Simulation summary

Formula & Case & Method & Remark & A(⁹¹Zr) principal value (smallest in magnitude) [MHz] & ⁹¹Zr principal hyperfine coupling constant of intermediate magnitude [MHz] & ⁹¹Zr hyperfine interaction tensor eigenvalue of greatest magnitude [MHz] \\
\hline
m-zirconia & nitrogen at the oxygen position, charge +2, spin 1/2, on the O site with 3 Zr at a mean 2.09 Å, about C1 symmetry, nucleus: Zr with 7 O at 2.03 to 2.29 Å, 3.12 Å from the atom with the most spin & HSE06 hybrid DFT & the isotropic part is numerically unsure by about 3 MHz; the isotropic part lacks core polarization & -14.7 & -15.2 & -23.9 \\